Computed values

When an O atom (neighbours Ga at 1.84 Å (which has 4 O), Zn at 2.01 Å (3 O), Zn at 2.07 Å (4 O), In at 2.23 Å (6 O); 2.29 Å from the defect) at an O vacancy (charge +2; the missing O was bonded to 1 Ga and 2 Zn; nearest metals Zn at 2.0 Å, Ga at 2.4 Å, Zn at 2.7 Å, Zn at 2.8 Å and Ga at 3.3 Å) in amorphous In-Ga-Zn oxide (In:Ga:Zn = 2:1:3) (1 eV broadening, energy scale calibrated to ZnO's measured peak) is calculated with LAK with a full core hole on r2SCAN geometries (remark: such values missed their lab check; a learned potential made the glass; includes a lasting rearrangement of the glass), the E_onset (O K-edge, σ = 0.25 Mb) is 532.11 eV, the spectral centroid E_c of the oxygen K-edge absorption in the range 528 to 548 eV is 538.55 eV, the O K-edge XANES peak energy (peak 1 of 3) is 533.5 eV, the O K-edge NEXAFS peak energy (2nd peak out of 3) is 537.5 eV and the O K-edge absorption peak energy (3rd of 3 peaks) is 546.7 eV.

We ran DD-r2SCAN on a defect pair of a P atom occupying a Si lattice site and a B atom occupying a Si lattice site in α-quartz SiO₂ (P3₂21, no. 154) (spin state with total moment 1 μB for defect charge +1 and 0 μB for defect charge 0, metastable form of the defect at charge 0) (remark: the carrier changes its orbital on the way; from an extrapolated curve; such barriers missed their lab check, and real ones can be far lower) and found that its classical h⁺ capture barrier (CCD curve crossing, q_initial = 0) is 0.14 eV.

When Rh segregant at the Σ3 (111)[11̄0] STGB in bcc Mo (substituted for Mo where the boundary is most open, one solute atom per 0.69 nm² of grain boundary) is calculated with r2SCAN meta-GGA (remark: this method missed its lab check), the solute segregation energy, referenced to a substitutional site in bulk Mo (negative values favour segregation) is -1.19 eV.

When Ga on In's site next to Mo on In's site in bixbyite In2O3 (Ia-3) (charge +1, spin 1, on the In site with 6 O at a mean 2.18 Å and the In site with 6 O at a mean 2.19 Å, about C1 symmetry, nucleus: Mo with 6 O at 2.00 to 2.17 Å, part of the defect and with the most spin) is calculated with HSE06 hybrid DFT, the ∫(ρ↑ − ρ↓) dV over the atom's Voronoi cell is 1.628 electrons, the N_s↑ − N_s↓ in the atom's PAW sphere is 0.007 electrons, the integrated p spin density inside the atomic PAW sphere is -0.001 electrons, the N_d↑ − N_d↓ in the atom's PAW sphere is 1.482 electrons and the f-orbital spin population in the atom's PAW sphere is 0.001 electrons.

When a defect pair of substitutional Zn and substitutional In in Si (spin state with total moment 1 μB for defect charge 0 and 0 μB for defect charge -1) is calculated with HSE06 hybrid DFT (remark: from an extrapolated curve; such barriers missed their lab check, and real ones can be far lower), the classical barrier for electron capture at charge state 0 (configuration-coordinate diagram) is 1.70 eV.

We ran r2SCAN+rVV10 on the etch step (*P)2(*PH)GaCl → the surface without it + GaCl(g) (GaCl leaving; once the site has reacted with 1 HCl) on clean GaP(110) (1.25 nm^2 surface supercell) (remark: not checked against measurements) and found that its ΔE_rxn including desorption of the products is 3.31 eV and its E_des(product) is 1.30 eV.

We ran r2SCAN on HSE06 geometries on a defect pair of a Ti atom occupying a Hf lattice site and a P atom occupying a Si lattice site in zircon-type HfSiO₄ (charge -2, spin 1/2, about C1 symmetry, nucleus: O with 1 Si at 1.62 Å, 1 Ti at 2.05 Å and 1 Hf at 2.21 Å, 2.05 Å from the atom with the most spin) and found that its ∫(ρ↑ − ρ↓) dV over the atom's Voronoi cell is 0.016 electrons.

We ran LAK with a full core hole on r2SCAN geometries on an O atom (neighbours Ga at 1.89 Å (which has 5 O), Ga at 1.96 Å (6 O), Ga at 1.98 Å (5 O), Ga at 2.04 Å (5 O)) in non-crystalline Ga-Zn oxide of metal composition Ga:Zn = 5:1 (melt-quench model no. 8, without defects, 1 eV smearing, energy calibration from the experimental ZnO peak position) (remark: such values missed their lab check; a learned potential made the glass) and found that its E_onset (O K-edge, σ = 0.25 Mb) is 533.28 eV, its spectral centroid E_c of the oxygen K-edge absorption in the range 528 to 548 eV is 539.46 eV, its O K-edge XANES peak energy (peak 1 of 2) is 535.2 eV and its O K-edge NEXAFS peak energy (2nd peak out of 2) is 539.8 eV.

We ran r2SCAN+rVV10 on a neutral S atom on C's site in hydrogen-covered (112̄0) surface of 4H-SiC (slab area 1.07 nm² per cell) (remark: the dopant has lost some of that site's bonds) and found that its change in the cell's outward dipole (with S in the top atomic layer, from the slab with S in the fifth atomic layer) is 0.06 e Å and its change in the cell's outward dipole (with S in the top atomic layer, without that site's H, from the slab with S in the fifth atomic layer) is -0.11 e Å.

We ran RPBE at r2SCAN's lattice on a defect pair of a C-on-Si antisite defect and a B atom occupying a Si lattice site in 3C-SiC (F4̄3m, no. 216) (3C polytype, charge +1, Cs symmetry, local vibrational mode: the highest of 6, mainly a stretch of C-C) (remark: the structure may be metastable in r2SCAN) and found that its harmonic wavenumber is 1013 cm^-1.

We ran r2SCAN on HSE06 geometries on Al on Hf's site next to Al on Hf's site in monoclinic HfO2 (P21/c) (charge -1, spin 1/2, about C1 symmetry, nucleus: O with 1 Al at 1.85 Å and 2 Hf at 2.17 to 2.20 Å, 2.38 Å from the atom with the most spin) (remark: this charge is never the stable one; in a test radical the isotropic part was over 25% off the all-electron value) and found that its ¹⁷O isotropic hyperfine coupling constant is -52.3 MHz and its electron–nuclear dipolar coupling constant T for ¹⁷O (A∥ = A_iso + 2T) is -36.0 MHz.

When Ag on Al's site in wurtzite AlN (P63mc) (charge +1, 3 unpaired electrons, no free-carrier scattering, 1e20 defects/cm³, averaged over directions) is calculated with HSE06 (partly with r2SCAN force constants) + T-matrix and Boltzmann transport (remark: the same calculation in r2SCAN missed its lab check on dopants that give free carriers; the defect's scattering is probably a little low; leaves out scattering by the defect's spin or reorientation; from a small supercell, whose images affect the defect strongly), the thermal conductivity (lattice part, 200 K) is 159 W/m-K, the thermal conductivity (lattice part, 400 K) is 97.6 W/m-K and the thermal conductivity (lattice part, 600 K) is 72.2 W/m-K.

When Zn₂SnO₄ (P₄₁₂₂) doped to 1.5×10²¹ cm⁻³ with Sb on the Zn sublattice (6.25% of sites) (ordered array of neutral impurities, 4 nearest-neighbor O, pure host's r2SCAN lattice, local symmetry 2, spin-orbit coupling neglected) is calculated with HSE06 on r2SCAN geometries (remark: not checked against measurements), the energy of the lowest VBM-derived level in the doped crystal relative to the undoped VBM is -0.157 eV, the lowest-sublevel spectral weight of the split valence band edge E_v is 26 %, the doping shift ΔE_v of the second-lowest-energy component of the split VB edge is -0.011 eV and the spectral weight carried by the second-lowest component of the split valence band maximum is 65 %.

We ran r2SCAN+rVV10 on rescaled rev-vdW-DF2 geometries on interstitial H in the subsurface of Si-terminated ZrSi₂(021) (c < a < b setting, H coverage 1.6 nm⁻², lowest-energy site at depth 2.58–5.16 Å) (remark: the same calculation in rev-vdW-DF2 missed its lab check on pure metals) and found that its H solution energy relative to half a gas-phase H₂ molecule (negative if exothermic) is 0.64 eV and its energy relative to the H adatom is 1.21 eV.

When an interstitial B atom in ZrN (Fm3̄m, no. 225) (most stable, B replaces an N atom and kicks it out, 1 N around B, host N displaced off lattice sites, μ_B from B₂H₆ decomposing to give off H₂) is calculated with PBEsol on rescaled r2SCAN geometries (remark: not checked against measurements), the solution energy without ZPE correction is 3.91 eV and the dissolution energy with r2SCAN zero-point correction is 3.61 eV.

When Si-doped Σ7 (321)[1̄11] symmetric tilt grain boundary in bcc W (1 solute atom per 0.94 nm²) is calculated with r2SCAN meta-GGA (remark: not checked against measurements), the solute segregation energy at the as-cleaved fracture surface, no redistribution to more stable sites, relative to a substitutional site in bulk W (negative means attraction to the surface) is -1.52 eV.

We ran rev-vdW-DF2 on the band of the C-C stretch of CH3 bonded to C (2 modes per cell) at the reacting site before the step ZnEt* → Zn* + Et* (earlier: ZnEt2 dissociates at its bond to Et) on bare Ir(111) (1.0 nm² cell) (remark: such values missed their lab check in r2SCAN+rVV10) and found that its ω_harm (intensity-weighted mean) is 987 cm^-1.

When a Si atom (bonded to 4 O at 1.61 to 1.74 Å and 1 H at 1.62 Å; bonded to the added H; 0.5 Å into the amorphous SiO2 from the interface) at interstitial H (charge -1; 0.4 Å into the amorphous SiO2 from the interface) in a stack of o-Hf₀.₅Zr₀.₅O₂(100) on a-SiO₂ is calculated with PBEsol ΔSCF on HSE06 geometries (remark: atoms' shifts narrowly missed their lab check; one small model of the interface; the alloy is an ordered stand-in; the frozen core made Si's shifts 12% too large in test molecules), the initial-state term of ΔE_B(Si 2p) relative to the same atom in the defect-free model is -0.43 eV and the final-state component of the Si 2p CLS vs. the same atom in the defect-free cell is -0.23 eV.

When the band of the C-C stretch of CH bonded to two C and Pt (mixed with the bend of CH bonded to two C and Pt; the 2nd highest in wavenumber of 4 such; one mode per cell) at the reacting site after the step Pt(MeCp)Me3 → C9H15Pt* + H* (Pt(MeCp)Me3 dissociates at a C-H bond of the ring's methyl) on Ru(0001) surface with a (2×2) overlayer of O in hcp hollows at 0.25 ML coverage (supercell cross-section 1.0 nm²) is calculated with rev-vdW-DF2 (remark: not checked against measurements; the product may have lower forms), the absolute IR intensity A per cell (E-field perpendicular to the surface) is 1.4 km/mol.

We ran harmonic transition-state theory on rev-vdW-DF2 on the bond-breaking step HCOOH* → HCO* + OH* on Rh(111) with a pre-adsorbed (EtCp) layer of 1.9 nm⁻² (cell cross-section 1.57 nm^2) (remark: this method missed its lab check on clean surfaces' barriers; any barrier to entering the layer is left out) and found that its log10 of the reactive sticking probability at 300 °C, assuming no blocking by the layer is -2.2.

We ran harmonic transition-state theory on RPBE//rev-vdW-DF2 on the reaction SiH3N(CH3)2* → SiH2N(CH3)2* + H* on Si-terminated CoSi2(111) precovered with 3.4 (EtCp) per nm² (1.49 nm² cell) (remark: the layer has a lower arrangement that the search missed; the barrier may be too high, as the path starts above the reactants' lowest state; may be too fast, as any rise to the separated fragments isn't counted; the reactant is unbound in this method, so this means little) and found that its log10 of the forward rate constant in s⁻¹ at 200 °C is -22.6, its log10 of the forward rate constant in s⁻¹ at 300 °C is -16.9 and its log10 of the forward rate constant in s⁻¹ at 400 °C is -12.9.

When the reaction Ti(CH3CH(CH3)O)4* + H* → Ti(CH3CH(CH3)O)3* + CH3CH(CH3)OH* on Si-terminated C54-TiSi2(111) is calculated with harmonic transition-state theory on r2SCAN+rVV10//rev-vdW-DF2 (remark: the same calculation in rev-vdW-DF2 missed its lab check on barriers; the saddle is only one stage's, and another may be higher; DFT didn't follow the whole path), the lg(k_f/s⁻¹) at 200 °C, site-normalised, unit coverages is -6.7, the lg(k_f/s⁻¹) at 300 °C, site-normalised, unit coverages is -3.2 and the lg(k_f/s⁻¹) at 400 °C, site-normalised, unit coverages is -0.7.

When a surface O atom (bonded to 2 Al, and to Si of the adsorbate; 1.9 Å below the adsorbate-free surface's top heavy atom) beside reacted SiHCl3 (split into Cl2HSi (on O) and Cl (on Al)) on Al₂O₃ (amorphous, 7.2 surface F per nm²) (adsorption density 0.90 nm⁻²) is calculated with r2SCAN on r2SCAN+rVV10 geometries (remark: one small patch, and a learned potential made the glass; the surface is metastable, as it has a lower form; other products may be lower), the Q_Bader of O (ground state) is -1.65 e and the final-state Bader charge of O, including the core-hole charge is -0.95 e.

When the etch step (*N)2(*NH)GeF + HF(g) + H2O(g) → (*N)2GeF2···*NH2 + H2O(g) (HF adding across the Ge-N back bond (to *NH), with H2O as the proton's relay; Ge in place of the reacting Si atom) on β-Si3N4(0001) with 6.0 NH2 and 6.0 NH per nm² (1.50 nm² cell) is calculated with transition-state theory on rev-vdW-DF2//r2SCAN+rVV10 (remark: r2SCAN+rVV10 missed its lab check on barriers; a proton is already shared or passed in the adsorbed state), the log10 of the rate constant in s⁻¹ for passage from the adsorbed state through the TS at 25 °C is -5.4, the log10 of the rate constant in s⁻¹ for passage from the adsorbed state through the TS at 250 °C is 2.0 and the log10 of the rate constant in s⁻¹ for passage from the adsorbed state through the TS at 600 °C is 5.9.

We ran r2SCAN meta-GGA on an interstitial Pt atom in MgAl₂O₄ spinel (remark: the guest may have taken a host atom's site) and found that its nearest-neighbor Pt-O distance (charge state +4) is 2.00 angstrom and its nearest-neighbor Pt-Al distance (charge state -2) is 2.35 angstrom.

We ran r2SCAN meta-GGA on a Ge atom occupying a Zn lattice site in zincblende ZnS (F4̄3m, no. 216) (charge +2, atom: Ge with 4 S at 2.26 Å, part of the defect) and found that its QTAIM atomic charge of Ge in the ground state is 1.38 e.

We ran r2SCAN-D4/SMD//B3LYP-D4 with no outer waters on [TiO(C₂H₃O₂)(OH)₃(H₂O)]2- + C₂H₄O₂ = [TiO(C₂H₃O₂)₂(OH)₂]2- + 2 H₂O (aqueous) (ligand, in any protonation state: acetate) (remark: not checked against measurements, and ωB97M-V/SMD's mean absolute error on binding constants is 9.3 log units) and found that its log K_eq at 25 °C is 7.8.

When a bilayer of GaSe-type Ga2SSe (Se-Ga-Ga-S from the bottom) on ZrS2 in AbC BccB stacking (site letters run upward, cations lowercase and anions uppercase, layers constrained to equal in-plane lattice constants) is calculated with optB86b-vdW (remark: not checked against measurements; sensitive to the choice of valence shells), the energy relative to AbC AbbA stacking is 16.10 meV per unit cell and the vdW gap d_vdW (atomic plane to atomic plane) is 3.149 angstrom.

We ran ωB97M-V/C-PCM//B3LYP-D4 on Ge-H bond breaking of Ge(SiH₃)₃-H, modeling SiGe, by water with the help of H₃PO₄ in aqueous medium (3 more waters included explicitly, 1 mol dm⁻³ etchant, proceeds directly with no adduct) (remark: this method missed its lab check) and found that its Gibbs free energy of the reactant complex relative to the separated reactants at 25 °C is 45.0 kJ/mol, its ΔG_TS relative to the free reactants at 25 °C (Ge–O formed, Ge–H broken, H transferred) is 152.9 kJ/mol and its ΔG_PC relative to isolated reactants (T = 25 °C) is 49.9 kJ/mol.

We ran r2SCAN meta-GGA on an Ag atom occupying a Ga lattice site in GaAs (charge -2, atom: As with 3 Ga at 2.40 Å and 1 Ag at 2.51 Å, 2.5 Å from the defect) and found that its QTAIM atomic charge of As in the ground state is -0.59 e and its change in As Bader charge relative to the perfect crystal is 0.08 e.

When the reaction AlI3* → AlI2* + I* on Al-terminated θ-CuAl2(001) precovered with 2.2 dmap per nm² (1.83 nm² cell, dmap: 1-dimethylamino-2-propoxide) is calculated with harmonic transition-state theory on RPBE//rev-vdW-DF2 (remark: the surface itself rearranges; any barrier to entering the layer is left out; may be too fast, as any rise to the separated fragments isn't counted), the log10 of the reactive sticking probability at 300 °C, assuming no blocking by the layer is -3.9.

When the recoil ejection of MoCl from the surface of Cl-substituted monolayer MoS₂ (1.4 Cl per nm² on S sites) (15.32 eV outward normal kick, whole MoCl moiety with shared ligands, anchored by 5 Mo-S and 2 Cl-Mo bonds, Mo 1.77 Å below the highest atom, 1.40 nm² cell, 0 K, 1 trajectory) is calculated with r2SCAN molecular dynamics, the potential energy change ΔV at 12.62 fs along the trajectory is 3.12 eV, the potential energy change ΔV at 24.62 fs along the trajectory is 4.94 eV, the potential energy change ΔV at 42.08 fs along the trajectory is 6.69 eV, the potential energy change ΔV at 60.36 fs along the trajectory is 7.99 eV, the potential energy change ΔV at 78.56 fs along the trajectory is 7.45 eV and the potential energy change ΔV at 96.86 fs along the trajectory is 7.96 eV.